Computed values

[TM] AgGeSeF (P4/nmm) (remark: doubtful: the cell isn't fully relaxed): direction-averaged hole mass mh (harmonic mean) = 0.326 m₀
[LDA] VPtSe2Te2 (Cm), up-up-down spin configuration (remark: doubtful): E − E(FM start) = 9.497 meV per V atom
[GGA-PBEsol] Co3Zn4 (R-3m): net magnetic moment μ = 0.5 Bohr magnetons per atom
[r²SCAN+rVV10] Hf2SnSe3Te3 (P3m1) (remark: doubtful: it includes the strain energy of another functional's geometry): heat of formation = -1.0 eV per atom
[LDA] W2CrTe4Se2 (P3m1), non-spin-polarized: DOS within ~0.4 eV of EF = 0.343 states/eV per atom
[r²SCAN] ZrTiNi2Si2 (R3m), fixed ZrTiPt2Si2 cell: C33 = 149.0 GPa, C44 = 59.10 GPa, ν (Hill average) = 0.170, longitudinal sound speed in the polycrystalline material = 5.646 km/s, shear sound speed (polycrystalline) = 3.561 km/s, Debye temperature ΘD from the average sound velocity = 445.7 K
[HSE12s] Sc2PdSb3 (P-4m2): calculated bandgap energy = 0.0 eV
[LDA] WTiSi2 (Pmn21), -3.6% biaxial strain in the (010) plane: DOS within ~0.2 eV of EF = 0.681 states/eV per atom, strain energy Es = 40.64 meV atom⁻¹, direction-averaged in-plane stress σip (positive for tension) = -12.71 GPa